gaseous PF2Br (name: bromodifluorophosphine) was studied in G0W0@ωB97X-D3(BJ)//ωB97X-D3(BJ) (remark: not checked against measurements), where its binding energy of occupied level 9, counted from the highest, with levels of like energy grouped equals 21.7 eV, its binding energy of occupied level 10, counted from the highest, with levels of like energy grouped equals 25.5 eV, its binding energy of occupied level 11, counted from the highest, with levels of like energy grouped equals 38.2 eV and its binding energy of occupied level 12, counted from the highest, with levels of like energy grouped equals 39.1 eV.
gaseous CHF2CF2CHF2 (name: 1,1,2,2,3,3-hexafluoropropane) was studied in G0W0@ωB97X-D3(BJ)//ωB97X-D3(BJ) (remark: not checked against measurements), where its binding energy of occupied level 9, counted from the highest, with levels of like energy grouped equals 20.1 eV, its binding energy of occupied level 10, counted from the highest, with levels of like energy grouped equals 20.6 eV, its binding energy of occupied level 11, counted from the highest, with levels of like energy grouped equals 21.0 eV, its binding energy of occupied level 12, counted from the highest, with levels of like energy grouped equals 22.7 eV, its binding energy of occupied level 13, counted from the highest, with levels of like energy grouped equals 24.6 eV and its binding energy of occupied level 14, counted from the highest, with levels of like energy grouped equals 26.7 eV.